We ran r2SCAN+rVV10 on Ti2WS2Se2Te2 (P3m1) and found that its DOS within ~0.4 eV of EF is 0.466 states/eV per atom.

When AlGaCu2S4 (C2) is calculated with r2SCAN, the energy relative to the ordered I-42m structure is -11.68 meV atom⁻¹.

When NiCo3Ti2Si4 (C222) is calculated with PBEsol, the atomic volume is 12.5 Å³/atom.

We ran r2SCAN+rVV10 on Al2Rh4FeHg (P4/mmm) and found that its DOS within ~0.2 eV of EF is 0.202 states/eV per atom, its spin polarisation of the electronic states near the Fermi level is -18.64 % and its maximum site-projected spin moment is 3.457 μB.

When AgAu5Sb (P4/mmm) (-4.5% (100) biaxial strain, out-of-plane dimension fixed) is calculated with PET-OMat-S (machine-learned potential), the energy difference ΔE with respect to the unstrained lattice is 61.72 meV atom⁻¹ and the ⟨σ∥⟩ (tension positive) is -12.36 GPa.

We ran HSE06 on URh5Al2 (I4/mmm) and found that its theoretical band gap is 0.00 eV.

When Mo3HfSe2Te6 (P3m1) (-1.2% [0001] uniaxial strain) is calculated with v2-sregTM, the theoretical band gap is 0.00 eV.

We ran PET-OMAD-S (machine-learned potential) on SnCd6S3Se4 (R3m) and found that its E_f is -0.49 eV/atom.

We ran PBEsol on Ti2HfSe6 (C2/m) and found that its DOS within ~0.2 eV of EF is 0.452 states/eV per atom.

We ran optB88-vdW on Sn3In3Au4Sb2 (R3m) (biaxial ε∥ = -0.5%, (0001) plane) and found that its DOS within ~0.4 eV of EF is 0.431 states/eV per atom.

We ran LDA on Sn2Au3Ni3 (Pm) and found that its DOS within ~0.2 eV of EF is 0.530 states/eV per atom.

When Ru2Co3Si10 (R-3m) is calculated with LAK (remark: doubtful: it includes the strain energy of another functional's geometry), the E_f is -0.17 eV/atom.